Simulation summary

With PBEsol on r2SCAN+rVV10 geometries, we obtain for a SrTiO₃-based perovskite alloy with 1 In on the Ti sublattice and 1 F on the O sublattice per 4 formula units (lowest-energy configuration found, zero stress, space group P1, pseudocubic axes with a ≤ b ≤ c) (remark: not checked against measurements) an average Born effective charge of In along the a axis of 4.04 e, a mean In BEC along b of 3.40 e, an average Born effective charge of In along the c axis of 4.24 e, an average Born effective charge of O along the a axis of -2.94 e, a mean O BEC along b of -2.59 e and an average Born effective charge of O along the c axis of -2.83 e.